Simulation summary

With rVV10, we obtain for a sheet of ScSiSe3 in R-3 (2 layers) a hole effective mass (harmonic mean over directions) of 0.308 mₑ.

Calculations on AgInS2O8 in C2/m with GAM yield an E_form of -1.2 eV atom⁻¹.

With r2SCAN, we obtain for a Ti4GeC2Bi(11-20) slab in P-6m2 (6.3 Å film) a theoretical band gap E_g of 0.0 eV.

Calculations on a Hf4RuRh3(100) slab in I4/mmm (11.3 Å film) with HISS yield a theoretical band gap E_g of 0.0 eV.

With LAK, we obtain for B incorporated on the C sublattice in CN in Pnnm (1 in 16) (remark: doubtful: it includes the strain energy of another functional's geometry) a substitution energy E_sub of -1.9 eV.

Calculations on a CaCu2O3(100) slab in Pmmn (6.1 Å film) with PBEsol yield a surface energy of 0.8 J m⁻².

With HSE06, we obtain for a ZrTaN3(100) slab in Pnma (8.6 Å film) a surface energy of 1.1 J m⁻².

Calculations on Sc2Ag3 in I4/mmm with HSE06 yield an average DOS within approximately ±0.4 eV of the Fermi level of 0.483 states/eV per atom.

With PBEsol, we obtain for Nb incorporated on the Hf sublattice in VHf2TaC4 in R-3m (1 in 8) a substitution energy E_sub of 0.8 eV.

Calculations on a ScTiN(100) slab in Pnma (5.3 Å film) with PBEsol (remark: doubtful: the cells may differ in a second way, such as a distortion that only some of them made, so their differences needn't come from the stated change) yield an average DOS within approximately ±0.2 eV of the Fermi level of 0.929 states/eV per atom.

Calculations on La incorporated on the vanadium sublattice in CsCl-type VRu (1 in 16) with PBEsol yield an average DOS within approximately ±0.4 eV of the Fermi level of 1.398 states/eV per atom.

Calculations on a HgZn2S2Se(11-20) slab in R3m (3.9 Å film) with HSE06 yield a surface energy of 0.2 J m⁻².

With HSE06+D3(BJ), we obtain for ordered SnTe1.5S0.5 in Fmm2 a formation energy referenced to the P42/nmc phases of SnS2 and SnTe2 of 22.58 meV per atom.

Calculations on an isolated sheet of Nb2IrS6 in C2/m (2 layers) with rev-vdW-DF2 yield an average DOS within approximately ±0.2 eV of the Fermi level of 0.162 states/eV per atom.

With OFR2, we obtain for Pt incorporated on the Ni sublattice in RhNiCu2Al4 in C2 (1 in 4) an average DOS within approximately ±0.4 eV of the Fermi level of 0.314 states/eV per atom.

Calculations on a Ba2In(100) slab in Pnma (7.8 Å film) with vdW-DF-cx (remark: doubtful: it includes the strain energy of another functional's geometry) yield a surface energy of 0.8 J m⁻².